Simulation summary

crystal	space group	functional	result
EuMgCdTl	F-43m	r²SCAN	ε1 at 633 nm -15; imaginary permittivity ε″ at 633 nm 16
LaZnInSe3	Cmcm, orthorhombic	r²SCAN+rVV10	electron mass parallel to the a-axis 0.25 mₑ; effective mass of electrons along the crystallographic b axis 0.53 mₑ; electron m* (∥ c) 0.73 mₑ
Ca2Pd2Pt	Immm, orthorhombic	r²SCAN	reflectance trough wavelength 580 nm; reflectivity at the dip 42 %
ScRu2Sn	P4/mmm	r²SCAN	density of states at the Fermi level with spin-orbit coupling 0.48 per eV per atom
olivine-type Li2ZnBr4	-	r²SCAN	Zn 3d orbital occupancy per atom 10; band center ε_3d − E_VBM of occupied Zn states -5.36 eV; Br 4p orbital occupancy per atom 5.7; band center ε_4p − E_VBM of occupied Br states -1.32 eV
Cs2KIn3F12	R-3m, rhombohedral	r²SCAN	formation energy from the elements -2.93 eV atom⁻¹
CsTi2Cl7	P2_1/m, monoclinic	r²SCAN+U+rVV10	minimum Ti–Cl interatomic distance 2.27 angstrom; minimum Cs–Cl interatomic distance 3.55 angstrom
FeRhIrGa	F-43m	r²SCAN	site-resolved magnetic moment (Fe) 3.40 Bohr magnetons; site-resolved magnetic moment (Rh) 0.66 Bohr magnetons; site-resolved magnetic moment (Ir) 0.60 Bohr magnetons
TlCo(SO4)2	C2/m, monoclinic	r²SCAN+U	net magnetic moment μ 0.00 μ_B/atom
HoFeTeO6	P-31c	r²SCAN+U shifted to the HSE06 gap	static refractive index n(0) 1.95; ε∞ 3.80; index of refraction at 589 nm 1.99; optical anisotropy Δn in the long-wavelength limit 0.081; optical birefringence at 589 nm 0.091; reciprocal dispersive power 30
Sc2AgGa3	Pmm2, orthorhombic	r²SCAN	resistivity–mean free path product along the worst axis 22.7 ×10⁻¹⁶ Ω m²; charge-current spin polarization Pj -5 %
BaAlGeF	P4/nmm, tetragonal	r²SCAN	Ba 5d PDOS at EF (states/eV/Ba atom) 0.043; Al 3p PDOS at EF (states/eV/Al atom) 0.031; Ge 4s PDOS at EF (states/eV/Ge atom) 0.002; Ge 4p PDOS at EF (states/eV/Ge atom) 0.28; F 2p PDOS at EF (states/eV/F atom) 0.003
KPbGaF6	P312, trigonal	r²SCAN with spin–orbit coupling	valence-band spin splitting 7 meV; spin splitting ΔCB 0.00 meV
C8H9NO9Zn	P-1, triclinic	r²SCAN+rVV10	N 2p orbital occupancy per atom 1.8; band center ε_2p − E_VBM of occupied N states -7.68 eV; H 1s orbital occupancy per atom 0.5; band center ε_1s − E_VBM of occupied H states -6.28 eV; Zn 3d orbital occupancy per atom 10; band center ε_3d − E_VBM of occupied Zn states -3.49 eV
YTiO3F	C2/m, monoclinic	r²SCAN	hull distance 38 meV atom⁻¹; cohesive energy 6.78 eV atom⁻¹; ρ 4.16 g/cm^3
Mg7Si8O22(O2)	C2/m, monoclinic	r²SCAN	Si 3p orbital occupancy per atom 0.9; band center ε_3p − E_VBM of occupied Si states -5.29 eV; O 2p orbital occupancy per atom 5.2; band center ε_2p − E_VBM of occupied O states -3.41 eV
Rh4Zn3Si	I4/mmm, tetragonal	r²SCAN	Bader volume averaged over Rh sites 15.8 Å³; Bader volume averaged over Zn sites 10.2 Å³; Bader volume averaged over Si sites 10.3 Å³
TiCo2Ir	P4/mmm, tetragonal	r²SCAN	bulk elastic modulus 214 GPa
Ce6PuCoSn2	Fm-3m, cubic	r²SCAN	plasma frequency 1.51 eV; √⟨v_F²⟩ 2.06 ×10⁵ m/s; ρλ 54.3 ×10⁻¹⁶ Ω m²
Mn3PS8	R-3m	r²SCAN+rVV10	mean atoms-in-molecules (AIM) charge on Mn 1.31 e; mean atoms-in-molecules (AIM) charge on P 1.04 e; mean atoms-in-molecules (AIM) charge on S -0.62 e
Sr3PdAl3Si2	P-62m, hexagonal	r²SCAN	principal component of the electric field gradient at the strontium site 2.09 ×10²¹ V/m²; asymmetry parameter of the electric field gradient at Sr 0.03; Sr quadrupolar coupling constant CQ (absolute value) 15.4 MHz; highest NQR transition frequency for Sr 2.57 MHz; principal component of the electric field gradient at the palladium site -1.96 ×10²¹ V/m²; asymmetry parameter of the electric field gradient at Pd 0.00
MgTiRuIr	F-43m, cubic	r²SCAN	Bader volume averaged over Mg sites 4.7 Å³; Bader volume averaged over Ti sites 9.0 Å³; Bader volume averaged over Ru sites 20.2 Å³; Bader volume averaged over Ir sites 24.1 Å³
Ti2CrSi6	C222, orthorhombic	r²SCAN	D(EF) 0.33 per eV per atom
SrFe6Ge6	P6/mmm	r²SCAN	400–700 nm absorption cross section per volume of a sphere in water in the small-particle limit 11 μm²/μm³; 700–1350 nm absorption cross section per volume of a sphere in water in the small-particle limit 4.5 μm²/μm³